r²SCAN+rVV10 gives melt-quenched amorphous Si–Zr–La–O–N (25 at.% Si, 7.2 at.% Zr, 5.7 at.% La, 40.4 at.% O and 21.7 at.% N) (remark: a learned potential made the glass) a high-frequency dielectric constant of 3.76 and a total static dielectric constant of 12.7.
r²SCAN+rVV10 gives amorphous In8Se61S31 (remark: a learned potential made the glass; its conductivities tend to be high) a minimum thermal conductivity at 300 K (Cahill-Pohl model) of 0.27 W/m·K, a high-temperature k_min from the Cahill model of 0.27 W/m·K, a longitudinal wave velocity of 2.21 km s⁻¹ and a transverse sound velocity vt of 1.20 km s⁻¹.
r2SCAN gives a-FeCoZrGa (atomic ratio Fe:Co:Zr:Ga = 59:21:13:7) (remark: a learned potential made the glass) a harmonic specific heat at 500 K of 0.391 J/g·K and a harmonic specific heat at 600 K of 0.394 J/g·K.
r²SCAN+rVV10 predicts that melt-quenched amorphous Sn–Ga–In–O (14.1 at.% Sn, 11.9 at.% Ga, 11.2 at.% In and 62.8 at.% O) (remark: a learned potential made the glass) has a specific mass of 6.31 g/cm^3.
r²SCAN with HSE06's shift gives melt-quenched amorphous Si–B–Al–O (16.5 at.% Si, 12.1 at.% B, 8.1 at.% Al and 63.3 at.% O) (remark: a learned potential made the glass) a theoretical Tauc-plot optical bandgap of 7.097 eV and a n at 633 nm of 1.503.
r²SCAN+rVV10 gives melt-quenched amorphous Zr–Hf–Al–O–N (26.8 at.% Zr, 9.3 at.% Hf, 2.7 at.% Al, 30.6 at.% O and 30.6 at.% N) (remark: a learned potential made the glass) a high-frequency dielectric constant of 6.30 and a total static dielectric constant of 26.4.
r²SCAN+rVV10 gives amorphous Sb32Te68 (remark: a learned potential made the glass) a high-frequency dielectric constant of 22.6 and a total static dielectric constant of 65.3.
r²SCAN+rVV10 predicts that melt-quenched amorphous Hf–Al–La–O (13.8 at.% Hf, 12.3 at.% Al, 11.2 at.% La and 62.8 at.% O) (remark: a learned potential made the glass) has a specific mass of 6.61 g/cm^3.